DFT results

Q: What does RPBE//r²SCAN+rVV10 give for the reaction Al* + 3 F* + Sn(acac)2(g) → Al vacancy + AlF2(acac)(g) + SnF(acac)(g) at a top Al atom (originally bonded to 3 F and 3 O) on F-terminated α-Al₂O₃(0001) (10.2 F/nm²) (on a reconstructed surface, cell area 1.37 nm²) (remark: r2SCAN+rVV10 missed its lab check on which materials etch; the starting site has a lower form; the surface has many rebuilt forms, and lower ones may exist)?
A: The overall reaction energy per atom removed is 1.39 eV.

Task: estimate the rev-vdW-DF2//r²SCAN+rVV10 result for the reaction Al* + 3 F* + 2 SiH4(g) → Al vacancy + AlH2F(g) + 2 SiH3F(g) at a top Al atom (originally bonded to 5 F) on (112̄0) surface of α-AlF₃ (in-plane supercell area: 1.39 nm2) (remark: r2SCAN+rVV10 missed its lab check on which materials etch).
Answer: overall reaction energy per atom removed 4.61 eV